Computed values

* intermetallic Zr3Zn in Pm-3n: PET-OMAD-S (machine-learned potential) G_H 43.29 GPa, Young's modulus E in the Hill approximation 113.4 GPa, single-crystal elastic constant C11 184.8 GPa, single-crystal elastic constant C12 56.33 GPa, single-crystal elastic constant C44 33.09 GPa, polycrystalline Poisson's ratio ν (Hill average) 0.309
* Fe3Al2Ge (iron aluminum germanide) in P-3m1, same cell size and shape as Fe3Al2Si: r2SCAN net magnetization 0.2 μB per atom
* zinc-blende magnesium selenide, (001) in-plane biaxial strain of +1.6%: vdW-DF-C09 E_strain 1.846 meV atom⁻¹, average in-plane normal stress (+ tensile, − compressive) 0.669 GPa
* CsNa2LaCl6 (cesium sodium lanthanum chloride) in R3: LDA ΔE_f -2.2 eV atom⁻¹